DFT results

ordered NaSn0.75Ge0.25P in P3m1, #156 | r2SCAN+rVV10 | K0: 38 GPa
Ga6Te5Se(203) surface in Cmc21, #36 | r2SCAN+rVV10 | specific surface energy: 0.6 J/m2
Hf2Ru in P-3m1, #164 | PBEsol | E_f: -0.3 eV atom⁻¹
Mg22SnTe24 in Amm2, #38 | r2SCAN+rVV10 | rigidity modulus: 13 GPa | modulus of elasticity: 34 GPa
Ni2Pt3Ag2(001) surface in I4/mmm, #139 | r2SCAN | workfunction: 4.5 eV
Na3GaSiO5 in Pna21, #33 | r2SCAN | position of the hole polaron level relative to the valence band edge: 2.23 eV | self-trapping energy EST of a hole: 0.98 eV
CsBa2Ta3O10 in P4/mmm | r2SCAN | theoretical smallest direct band-gap energy Eg,dir: 2.87 eV
KLaSe2 in R-3m, #166 | r2SCAN+rVV10 | V/N: 32 Å³ per atom